## EtSH adsorbed on bare Ir(111), coverage 0.98 per nm², intact
rev-vdW-DF2 results
shortest interfacial S-Ir bond, adsorbate S to substrate Ir: 2.34 Å

## α-PbO2-type TiO2 with 1 Ta for Ti and 1 N for O in 8 formula units, lowest arrangement found, stress-free, space group P1
r2SCAN+rVV10 results
remark: not checked against measurements; the α-PbO2-type cell's phonons weren't tested
shortest lattice parameter: 4.566 Å
length of the intermediate cell axis: 4.917 Å
largest unit cell length: 5.531 Å
volume per formula unit: 31.04 Å³
largest atomic shift from an ideal position: 0.09 Å

## a free-standing (101) film of 8 cation layers cut from polar orthorhombic (Pca21) HfO2, polar axis c, in-plane lattice relaxed, with areas as cut, with 1 × (OH⁻ added on the positive face and H⁺ added on the negative face) per 36 Å² cell
r2SCAN+rVV10 results
remark: not checked against measurements
⟨d$_{bond}$⟩ in cation layer 7 from the P+ face: 2.113 Å
⟨d$_{bond}$⟩ in cation layer 8 from the P+ face: 2.062 Å

## Al(Me-amd)Cl$_2$* on mixed Al/Ni-terminated NiAl(110), Me-amd: N,N'-dimethylacetamidinate
rev-vdW-DF2 results
Al–N bond distance in the adsorbate: 1.91 Å
longest intra-adsorbate Al-Cl bond length: 2.24 Å

## amorphous In-Ga-Zn oxide (In:Ga:Zn = 2:1:3), H atom (of a hydroxyl; nearest O at 0.986 and 1.88 Å; its O has Zn at 2.07 Å (which has 5 O), In at 2.23 Å (6 O), In at 2.30 Å (6 O)) at interstitial H (charge +1; as a hydroxyl; nearest metals In at 2.3 Å, Zn at 2.5 Å, In at 2.6 Å, Zn at 3.0 Å and In at 3.1 Å)
HSE06 on r2SCAN geometries results
remark: such values missed their lab check, which had only other elements; a learned potential made the glass
²H quadrupolar coupling constant (C_Q): 0.236 MHz
electric field gradient asymmetry parameter: 0.05

## amorphous In-Ga-Zn-O (In:Ga:Zn = 4:2:3), O atom (bonded to 1 In and 1 Ga; 3.06 Å from the defect) at interstitial H (charge -1; as H on metal; nearest metals In at 1.8 Å, Zn at 1.8 Å, Ga at 2.8 Å, In at 2.9 Å and Zn at 3.0 Å)
LAK on r2SCAN geometries results
remark: such values missed their lab check; a learned potential made the glass; usually not the lowest form at this charge
¹⁷O NMR quadrupolar coupling parameter C_Q: 4.43 MHz

## the gas-phase oxidative addition CuCl + CH3CH2I → Cu(C2H5)ClI
ωB97X-D3(BJ) results
remark: a species has a lower, rearranged form; a species is a high-lying triplet, not what would really form
entropy of reaction at 298 K and 1 bar: -100.7 J/(mol K)
zero-point energy correction to the reaction enthalpy: -7.8 kJ/mol

## reaction dmap* → CH3CHCH2N(CH3)CH3* + O* on Ni/Si-terminated NiSi(111), dmap: 1-dimethylamino-2-propoxide
RPBE//rev-vdW-DF2 results
remark: further bonds break past the saddle
activation energy from the adsorbed reactant: 1.16 eV

## gas-phase reaction e + Co(CO)$_2$(NO)(PH$_3$) → CO⁺ + Co(CO)(NO)(PH$_3$) + 2e
B2GP-PLYP-D3(BJ)//ωB97X-D3(BJ) results
remark: not checked against measurements
thermodynamic energy threshold E$_{thr}$ at 0 K: 15.65 eV

## amorphous In-Ga-Zn-O (In:Ga:Zn = 3:1:1), O atom (bonded to 3 In and 1 Ga; 3.85 Å from the defect) at an O vacancy holding two H (charge 0; as two H on metals; the missing O was bonded to 2 In and 2 Zn; nearest metals Zn at 1.9 Å, In at 2.2 Å, Zn at 2.5 Å, In at 2.5 Å and Zn at 3.0 Å)
LAK on r2SCAN geometries results
remark: such values missed their lab check; a learned potential made the glass
¹⁷O NMR quadrupolar coupling parameter C_Q: 3.12 MHz

## free pair of neutral calcium and iodine atoms, lowest-energy state found, classical scattering from the repulsive branch, as a function of c.m. collision energy
scalar-relativistic ωB97M-V results
remark: not checked against measurements
momentum-transfer cross section at 100 eV: 5.14 Å²
momentum-transfer cross section at 300 eV: 2.99 Å²
momentum-transfer cross section at 1000 eV: 1.47 Å²
momentum-transfer cross section at 3000 eV: 0.729 Å²

## reaction CH$_3$C(CH$_2$)O* + O* → CH$_3$C(CH)O* + OH* on the Ru(0001) surface
harmonic transition-state theory on RPBE//rev-vdW-DF2 results
log10(k$_f$/s⁻¹) at 200 °C, per site at unit coverages: 3.1
log10(k$_f$/s⁻¹) at 300 °C, per site at unit coverages: 5.0
log10(k$_f$/s⁻¹) at 400 °C, per site at unit coverages: 6.4
log10 k$_b$ (s⁻¹ per site, unit coverages) at 300 °C: 5.0